{"compound": "non-crystalline HfO2 with 6.7 surface OH groups per square nanometer", "system": "HfCl4 adsorbed on a full inhibitor layer of iodoethane (bound by EtI → C2H5* + I*; 1.7 per nm²), less one molecule per cell,, 1.19 nm² surface unit cell", "method": "rev-vdW-DF2//r2SCAN+rVV10", "remark": "not checked against measurements; includes a rearrangement of the surface; one patch of a glass that a learned potential made", "molecular adsorption energy (negative if bound) [eV]": -2.06}
{"compound": "Ru(10-11) with adsorbed CH3C(CH2)CC(CH2)CH3", "method": "optB88-vdW//rev-vdW-DF2", "remark": "the same calculation in rev-vdW-DF2 missed its lab check", "formation energy (against CH4(g) and H2(g)) [eV]": 4.11}
{"compound": "Ta(NtBu)(NEt2)3 adsorbed on bare TiN(100)", "system": "not dissociated, surface concentration 0.56E14 cm-2", "method": "r2SCAN+rVV10", "remark": "this method missed its lab check", "adsorption energy (negative if bound) [eV]": -1.82}
{"compound": "SiH2SiH2(a) → 2 SiH2(a) over the Ni/Si-terminated NiSi(111) facet", "method": "harmonic transition-state theory on rev-vdW-DF2", "remark": "this method missed its lab check on barriers", "log10 of the forward rate constant in s⁻¹ (200 °C)": 10.4, "log10 of the forward rate constant in s⁻¹ (300 °C)": 10.8, "log10 of the forward rate constant in s⁻¹ (400 °C)": 11.1, "log10 of the backward rate constant in s⁻¹ (300 °C, per site at unit coverages)": 10.1}
{"compound": "gas-phase insertion Si(CH3)3(N(CH3)2) + SiH2 → CH3N(CH3)Si(CH3)2SiH2CH3", "method": "ωB97M-V//ωB97X-D3(BJ)", "remark": "this method missed its lab check on activation energies", "activation enthalpy at 298 K (from separated reactants, singlet path) [kJ/mol]": 25.4}
{"compound": "Rb + Au system (two neutral atoms in free space)", "system": "most stable electronic state found within the spin-unrestricted approach", "method": "scalar-relativistic r2SCAN", "net number of unpaired spins (0.35 Å apart)": 4, "net number of unpaired spins (0.4 Å apart)": 4, "net number of unpaired spins (0.5 Å apart)": 2, "net number of unpaired spins (0.6 Å apart)": 2, "net number of unpaired spins (0.7 Å apart)": 2, "net number of unpaired spins (0.8 Å apart)": 0.00}
{"compound": "amorphous MoO3 with 4.1 OH per nm² (a model of molybdenum's native oxide)", "system": "reaction O-H* + Ru(EtCp)2 → O-Ru(EtCp)* + EtCpH (Ru(EtCp)2 = bis(ethylcyclopentadienyl)ruthenium), 1.46 nm² cell, gas at 10 Pa", "method": "transition-state theory on HSE06-D3(BJ)//r2SCAN+rVV10", "remark": "not checked against measurements; one patch of a glass that a learned potential made", "Arrhenius activation energy of desorption of the gaseous product (250 °C) [eV]": 1.02, "log10 of the rate constant of desorption of the gaseous product in s⁻¹ (250 °C)": 8.8}
{"compound": "fluorinated α-Al2O3 (0001) surface with an F coverage of 15.3 nm⁻²", "system": "reaction Al* + 3 F* + Hacac(g) → Al vacancy + AlF2(acac)(g) + HF(g) at a top Al atom (originally bonded to 3 O and 3 F), surface unit cell of 1.37 nm²", "method": "r2SCAN+rVV10", "remark": "this method missed its lab check on which materials etch", "overall reaction energy per atom removed [eV]": 3.66}
{"compound": "amorphous ZrO2 on amorphous Al2O3", "system": "O atom (bonded to 3 Al at 1.77 to 1.84 Å; 2.6 Å from the defect's centre; 3.8 Å into the amorphous Al2O3 from the interface) at an O vacancy (charge +2; 5.2 Å into the amorphous Al2O3 from the interface) in a stack", "method": "PBEsol ΔSCF on HSE06 geometries", "remark": "atoms' shifts narrowly missed their lab check; one small model of the interface; includes a wider rearrangement of the stack", "core-level O 1s binding-energy shift (relative to the same atom without the defect) [eV]": 0.53, "initial-state part of the O 1s shift (relative to the same atom without the defect) [eV]": 0.52, "final-state (screening) part of the O 1s shift (relative to the same atom without the defect) [eV]": 0.01}
{"compound": "melt-quenched amorphous InGaZnO4 (quench rate 3 K/ps)", "system": "96 O atoms, quenched structure 5, no defects", "method": "DFT (r2SCAN)", "remark": "not checked against measurements; a learned potential made the glass", "mean initial-state O 1s binding-energy shift (of the 7 bonded to 2 Ga and 1 Zn, relative to the mean of all) [eV]": -0.10, "mean initial-state O 1s binding-energy shift (of the 3 bonded to 2 Ga and 2 Zn, relative to the mean of all) [eV]": 0.21, "mean initial-state O 1s binding-energy shift (of the 3 bonded to 1 Ga and 2 Zn, relative to the mean of all) [eV]": -0.11, "mean initial-state O 1s binding-energy shift (of the 4 bonded to 2 In and 1 Ga, relative to the mean of all) [eV]": -0.17, "mean initial-state O 1s binding-energy shift (of the 10 bonded to 2 In, 1 Ga and 1 Zn, relative to the mean of all) [eV]": -0.02, "mean initial-state O 1s binding-energy shift (of the 3 bonded to 2 In and 1 Zn, relative to the mean of all) [eV]": -0.62}
{"compound": "Cr + Kr system (two neutral atoms in free space)", "system": "lowest-energy electronic solution found, classical scattering integral over the repulsive part of the pair potential, Cr impact on Kr at rest, energy as E_lab", "method": "scalar-relativistic r2SCAN", "remark": "not checked against measurements", "nuclear stopping cross section (at 162 eV) [eV Å²]": 311, "nuclear stopping cross section (at 486 eV) [eV Å²]": 563, "nuclear stopping cross section (at 1620 eV) [eV Å²]": 977, "nuclear stopping cross section (at 4861 eV) [eV Å²]": 1440}
{"compound": "N dangling bond bonded to three Ga, close to the interface of Si3N4 on polar Al0.25Ga0.75N faces", "system": "0.9 Å into the Al0.25Ga0.75N from interface 2, the N face, (000-1), of Al0.25Ga0.75N against Si3N4, total charge 0, reaction: N• + H2 → N-H + H", "method": "RPBE + transition-state theory with a kT/h prefactor", "remark": "one path at one site in one model; the released atom ends up bonded, not free; no saddle lies above both ends; not checked against measurements", "log10 of the zero-point-corrected reverse rate per second (at 125 °C)": 1.7, "log10 of the zero-point-corrected reverse rate per second (at 400 °C)": 6.5}
{"compound": "MoSi2 (C11b), (112)[1-10] symmetric tilt GB, P on Si site", "system": "one segregated atom for every 0.82 nm² of boundary", "method": "RPBE", "remark": "not checked against measurements", "Rice-Wang change in the work of separation per solute atom (negative if embrittling) (solute at its most stable site on either fracture surface) [eV]": -0.53}
{"compound": "decomposition of adsorbed CCC to adsorbed C2 and adsorbed atomic carbon on Al/Rh-terminated RhAl(110)", "method": "harmonic transition-state theory on optB88-vdW//rev-vdW-DF2", "remark": "the same calculation in rev-vdW-DF2 missed its lab check on barriers", "log10 of the forward rate constant in s⁻¹ (200 °C)": -2.6, "log10 of the forward rate constant in s⁻¹ (300 °C)": 0.2, "log10 of the forward rate constant in s⁻¹ (400 °C)": 2.1, "log10 of the backward rate constant in s⁻¹ (300 °C, per site at unit coverages)": 0.5}
{"compound": "H/4H-SiC(0001) (1 ML, atop Si)", "system": "O atom (in OH; bonded to H, and to Si of the surface; accepting an H bond from O) of reacted O2 (split into 2 × OH (with H from the slab, on Si)), θ = 1.02 nm⁻²", "method": "r2SCAN+rVV10", "remark": "other products may be lower", "bond length O-H [Å]": 0.96, "bond length O-Si (to the surface) [Å]": 1.66, "hydrogen-bond length from H to its acceptor (accepted from O) [Å]": 2.14, "height above the adsorbate-free surface's top heavy atom [Å]": 1.6}
{"compound": "the gas-phase reaction [AlH2(OEt)]2 → 2 AlH2(OEt)", "method": "ωB97M-V//PBE0-D3(BJ)", "remark": "not checked against measurements", "dissociation enthalpy at 298 K [kJ/mol]": 247.3, "Gibbs energy of reaction at 298 K and 1 bar [kJ/mol]": 188, "Gibbs energy of reaction at 500 K and 1 bar [kJ/mol]": 146, "Gibbs energy of reaction at 700 K and 1 bar [kJ/mol]": 105}
{"compound": "AlMe2Cl adsorbed on a free monolayer of MoSe2", "system": "not dissociated, surface concentration 0.66E14 cm-2", "method": "r2SCAN+rVV10", "remark": "not checked against measurements", "adsorption energy (against half a free [AlMe2Cl]2 molecule) [eV]": 0.14}
{"compound": "non-crystalline SiO2 with 4.1 surface OH groups per square nanometer", "system": "bis(ethylcyclopentadienyl)ruthenium adsorbed on a full inhibitor layer of butylphosphonic acid (bound by BuPO3H2 + OH* → PC4H10O3* + H2O; 3.4 per nm²), 1.45 nm² periodic slab, gas held at 10 Pa", "method": "transition-state theory on rev-vdW-DF2//r2SCAN+rVV10", "remark": "not checked against measurements; one patch of a glass that a learned potential made; the slab has a lower form; with estimated vibrations", "log10 of the equilibrium fractional coverage by the intact molecule, ignoring reactions (250 °C)": -8.3}
{"compound": "gas-phase dissociation SiMe3(NCO)⁻ → SiMe3⁻ + NCO", "method": "ωB97M-V//ωB97X-D3(BJ)", "remark": "not checked against measurements; the ion is at best metastable; a dipole-bound anion wouldn't show in this basis", "dissociation energy at 0 K [eV]": 3.85}
{"compound": "short-circuited Mo(110)/Pca2_1-Hf0.5Zr0.5O2(001)/Mo(110) heterostructure", "system": "8 cation planes thick, ordered alloy, bcc Mo strained to fit the film, abrupt single-domain model, polarization counted from cubic fluorite, polarized from bottom to top, with one O vacancy between cation planes 4 and 5 from the bottom, on a site that is threefold in the bulk, one per 79 Å², neutral cell", "method": "r2SCAN+rVV10", "remark": "not checked against measurements", "distance from the emptied site to the nearest Zr (after relaxation) [Å]": 2.02, "distance from the emptied site to the nearest O (after relaxation) [Å]": 2.44, "distance from the emptied site to the nearest Hf (after relaxation) [Å]": 2.15}
{"compound": "the Σ25 (430)[001] symmetric tilt grain boundary in rock-salt MgO", "method": "hybrid DFT (HSE06)", "remark": "from thin grains and few k-points, so it can be tenths of an eV off; the two grains' band edges are offset, which narrows the gap; may depend on the cell's size", "calculated band gap [eV]": 5.31, "highest occupied level relative to the bulk valence band maximum [eV]": 0.65, "lowest empty level relative to the bulk conduction band minimum [eV]": -0.54}
{"compound": "an isolated pair of neutral Mg and Sr atoms", "system": "lowest electronic state found, classical scattering by the repulsive part of the potential, by centre-of-mass energy", "method": "scalar-relativistic PBE0", "remark": "not checked against measurements", "momentum-transfer cross section (at 100 eV) [Å²]": 3.80, "momentum-transfer cross section (at 300 eV) [Å²]": 2.03, "momentum-transfer cross section (at 1000 eV) [Å²]": 0.982, "momentum-transfer cross section (at 3000 eV) [Å²]": 0.448}
{"compound": "RhSi thermal ALD with sequential RhCp(CO)2 and Si2H6 pulses on Si-terminated RhSi(011) (MnP-type cell with b < a < c)", "system": "doses: 10 Pa for 2 s then 100 Pa for 10 s, with 5 s purges", "method": "a mean-field microkinetic model on optB88-vdW//rev-vdW-DF2 (worse than guessing on published processes)", "remark": "this model missed its lab check; the model has no sink for the precursor's carbon, so any that stays limits growth; no sign that the precursor is stable", "highest temperature of the ALD window (scanned from 50 to 400 °C) [°C]": 400}
{"compound": "Ge", "space_group": "P63/mmc", "system": "S on Ge's site at the I3 (T2) stacking fault on (0001), charge 0", "method": "r2SCAN (VASP)", "relaxation volume (far from the fault) [Å³]": 4.4}
{"compound": "one N atom replacing one O atom in amorphous In-Ga-Zn oxide (In:Ga:Zn atomic ratio 3:1:2)", "system": "fourfold O site in the pristine host, with Ga at 1.95 Å and In at 2.08, 2.19 and 2.27 Å", "method": "HSE06 (relaxed in HSE06)", "remark": "a learned potential made the glass; not checked against measurements, and a related check on crystals missed; one site in one model", "reaction energy of filling the O vacancy (negative if favourable) (from ½N2, charge 0 when empty and -1 when filled, Fermi level at the conduction band minimum) [eV]": 0.81, "reaction energy of filling the O vacancy (negative if favourable) (from ½N2, charge +2 when empty and -1 when filled, Fermi level at the conduction band minimum) [eV]": -0.59}
{"compound": "amorphous indium gallium oxide with an atomic In:Ga ratio of 1:2", "system": "24 In atoms, quenched structure 2, no defects", "method": "DFT (r2SCAN)", "remark": "such values missed their lab check, which had only other elements; a learned potential made the glass", "mean size of the quadrupole coupling C_Q of ¹¹⁵In (over all) [MHz]": 215, "mean size of the quadrupole coupling C_Q of ¹¹⁵In (over the 14 bonded to 5 O) [MHz]": 235, "mean size of the quadrupole coupling C_Q of ¹¹⁵In (over the 10 bonded to 6 O) [MHz]": 187}
{"compound": "Ti substituting for In, with H added, near the a-HfO2/a-In2O3 interface", "system": "a-In2O3 side of interface 1, d = 3.0 Å", "method": "hybrid DFT (HSE06)", "remark": "one site in one model", "net spin moment (charge state +2) [μB]": 0.00}
{"compound": "SiGe:Ga (F-43m, N_Ga = 2.2×10²⁰ cm⁻³, 0.926% of Ge sites)", "system": "atomically ordered alloy, neutral dopants on a regular lattice, r2SCAN cell of the dopant-free crystal, SOC off", "method": "DFT (r2SCAN)", "remark": "not checked against measurements", "energy of the conduction valley at L relative to the band edge (undoped host) [eV]": 0.421, "change on doping in the energy of the conduction valley at L relative to the band edge [eV]": 0.002}
{"compound": "the aqueous cleavage of the Si-C bond of Si(OH)2F-CH2SiH3 (a cluster model of SiC or SiCO) by acid hydrolysis with H3O⁺", "system": "3 further explicit waters, etchant at 1 mol/L, direct path with no adduct", "method": "LC-ωPBE-D3(BJ)/SMD//B3LYP-D4", "remark": "this method missed its lab check; the change with temperature is unreliable; probably too high, as the hydronium must stay beside the bond", "log10 of the Eyring rate per bond in s⁻¹ (80 °C, 1 mol/L of etchant)": -14.8, "log10 of the Eyring rate per bond in s⁻¹ (160 °C, 1 mol/L of etchant)": -11.3}
{"compound": "cleavage of hydrogen from surface-bound CH3CH(CH3)NCHCNC(CH3)CH3, with CH3CH(CH3)NCHCNC(CH2)CH3 and H both staying adsorbed, on NiSi2(111) terminated by silicon", "method": "harmonic transition-state theory on RPBE//rev-vdW-DF2", "log10 of the forward rate constant in s⁻¹ (200 °C)": 6.8, "log10 of the forward rate constant in s⁻¹ (300 °C)": 8.0, "log10 of the forward rate constant in s⁻¹ (400 °C)": 8.9, "log10 of the backward rate constant in s⁻¹ (300 °C, per site at unit coverages)": 5.7}
{"compound": "amorphous In-Ga-Zn oxide (In:Ga:Zn = 10:1:1)", "system": "O atom (bonded to 2 In and 1 Ga at 1.82 to 2.10 Å), defect-free, quenched sample 2", "method": "HSE06 on r2SCAN geometries", "remark": "such values missed their lab check; a learned potential made the glass", "quadrupole coupling C_Q of ¹⁷O [MHz]": 5.43}
{"compound": "hexafluoroacetylacetone (enol) adsorbed on bare CoSi2(111), ending in a Si-Co-Si trilayer", "system": "not dissociated, surface concentration 0.91E14 cm-2", "method": "vdW-DF2", "remark": "not checked against measurements", "adsorption energy (negative if bound) [eV]": -0.21}